DFT results

At the r2SCAN level, As4Ba3Ni4 (space group Pmmm) shows a number of electrons in occupied 5p states per Ba atom of 6.0, an occupied Ba 5p band centre relative to EF of -13.12 eV, a number of electrons in occupied 3d states per Ni atom of 9.0, an occupied Ni 3d band centre relative to EF of -1.39 eV, a number of electrons in occupied 4s states per As atom of 1.7 and an occupied As 4s band centre relative to EF of -10.88 eV. According to r2SCAN, Nb3Pt4Al2 (space group C2/m) has a number of electrons in occupied 4d states per Nb atom of 4.3, an occupied Nb 4d band centre relative to EF of -2.88 eV, a number of electrons in occupied 5d states per Pt atom of 8.9, an occupied Pt 5d band centre relative to EF of -4.24 eV, a number of electrons in occupied 3p states per Al atom of 2.3 and an occupied Al 3p band centre relative to EF of -4.06 eV. At the r2SCAN level, CoNiSnZr (space group F-43m) shows a number of electrons in occupied 5s states per Sn atom of 1.3, an occupied Sn 5s band centre relative to EF of -9.09 eV, a number of electrons in occupied 5p states per Sn atom of 3.2 and an occupied Sn 5p band centre relative to EF of -4.21 eV. At the r2SCAN+U level, 2H-BaCoO3 (space group P63/mmc) shows a number of electrons in occupied 5p states per Ba atom of 5.9, an occupied Ba 5p band center relative to the valence band maximum of -10.97 eV, a number of electrons in occupied 3d states per Co atom of 6.9, an occupied Co 3d band center relative to the valence band maximum of -3.80 eV, a number of electrons in occupied 2p states per O atom of 5.0 and an occupied O 2p band center relative to the valence band maximum of -2.66 eV.